Computed values

## TaW3Si3Ge (space group #25), -2.4% (100) biaxial strain
PBEsol results
length of lattice vector a: 2.809 Å
b-axis length: 4.727 Å
c-axis length: 8.832 Å
ρ: 12.59 g/cm^3
average nearest-neighbor distance: 2.581 Å
minimum distance from Ta to its nearest neighbors: 2.641 Å

## B2AsSb (space group #115), -2% (001) biaxial strain
PBE results
length of lattice vector a: 3.490 Å
c-axis length: 5.112 Å
ρ: 5.823 g/cm^3
average nearest-neighbor distance: 2.133 Å
minimum distance from Sb to its nearest neighbors: 2.227 Å
maximum first-shell Sb–neighbour separation r_max: 2.227 Å

## ordered In0.5Al0.5N (space group #156), +1% (0001) biaxial strain
PBE results
length of lattice vector a: 3.370 Å
c-axis length: 5.469 Å
ρ: 5.243 g/cm^3
average nearest-neighbor distance: 1.974 Å
minimum distance from N to its nearest neighbors: 1.878 Å
maximum first-shell N–neighbour separation r_max: 2.206 Å

## PrMn4Co8 (space group #139)
PBE results
length of lattice vector a: 8.452 Å
c-axis length: 4.548 Å